Computed values

Q: What does HSE06 + spin-orbit coupling give for conduction-band electrons in Ba2TiSe3S (Immm)?
A: The maximum power factor per unit relaxation time (PF/τ) at 300 K is 6.9 ×10¹⁰ W/(m K² s), the maximum power factor per unit relaxation time (PF/τ) at 600 K is 12 ×10¹⁰ W/(m K² s) and the maximum power factor per unit relaxation time (PF/τ) at 900 K is 16 ×10¹⁰ W/(m K² s).